Calculated properties

Q: What does DFT (PBEsol) give for Hf$_{3}$TiFe$_{8}$ (R3m) (remark: doubtful)?
A: The bulk modulus is 185 GPa.